r²SCAN predicts that MnNb2O7 in C2/c has a total magnetic moment per atom of 0.00 μB per atom.

r²SCAN gives Li3Sn in R-3m, rhombohedral a total magnetic moment per atom of 0.00 μB per atom.

r²SCAN predicts that Y2Mn3Ru in P63/mmc, hexagonal has a total magnetic moment per atom of 0.00 μB per atom.

HSEsol gives Rb2ZnI4 (rubidium tetraiodozincate) in P21/m, monoclinic a total magnetic moment per atom of 0.00 μB per atom.

r2SCAN+U predicts that clinopyroxene NaFeGe2O6 has a total magnetic moment per atom of 0.00 μB per atom.

r²SCAN gives Cr2F7 in Imma, orthorhombic a total magnetic moment per atom of 0.00 μB per atom.

r2SCAN+rVV10 gives alpha-titanium nitride iodide a total magnetic moment per atom of 0.00 μB per atom.

PBE predicts that CaFe2Os2B4 in P-4, tetragonal has a total magnetic moment per atom of 0.24 μB per atom.

r²SCAN predicts that InSb in P4/mmm has a total magnetic moment per atom of 0.00 μB per atom.

r2SCAN+rVV10 gives antifluorite Na2Se in Fm-3m a total magnetic moment per atom of 0.00 μB per atom.

r²SCAN predicts that RbHgI3 in R-3, rhombohedral has a total magnetic moment per atom of 0.00 μB per atom.

r2SCAN+U+rVV10 gives Na3BiMn2O6 in P-1, triclinic a total magnetic moment per atom of 0.00 μB per atom.

r²SCAN gives Na6Fe(SO4)(OH)6 in R3, rhombohedral (remark: the magnetic order is undecided) a total magnetic moment per atom of 0.17 μB per atom.

r²SCAN gives Be11C4N2 in P63mc, hexagonal a total magnetic moment per atom of 0.00 μB per atom.

r²SCAN gives Ti3Fe3C in Fd-3m, cubic a total magnetic moment per atom of 0.65 μB per atom.

r²SCAN gives Ca4MgO5 in C2/m, monoclinic a total magnetic moment per atom of 0.00 μB per atom.